We ran rev-vdW-DF2 on Y4RuCu3 in P4/mmm and found that its average DOS within approximately ±0.2 eV of the Fermi level is 0.670 states/eV per atom.